Computed values

## Al6CoNi2Ru3 (space group Amm2), Au on the Ru site (Au_Ru) (next to 8 Al, 2 Co, 1 Ni and 3 Ru), substituted fraction x = 1/6
HSE06 results
near-Fermi-level density of states (DOS, window half-width ≈ 0.4 eV): 0.202 states/eV per atom

## Ru4PdSi5 (space group P4/mmm), (110) surface, 8.3 Å film
optB88-vdW results
remark: doubtful: it includes the strain energy of another functional's geometry
specific surface energy: 1.34 J m-2